{"compound": "amorphous SiO2 surface with an OH density of 4.1 nm⁻²", "system": "reaction O-H* + B2H6 → O-BH2* + BH3* + H2 (with further changes of bonds), 1.45 nm² surface unit cell, gas-phase pressure of 10 Pa", "method": "transition-state theory on r²SCAN+rVV10", "remark": "not checked against measurements; one patch of a glass that a learned potential made; other bonds change too; the slab has a lower form", "Arrhenius activation energy of the gaseous product's desorption step, 250 °C [eV]": 0.05, "log10(A_des / s⁻¹) for the gaseous product at 250 °C": 12.4, "log10[k_des(product) (s⁻¹)] at 250 °C": 11.9}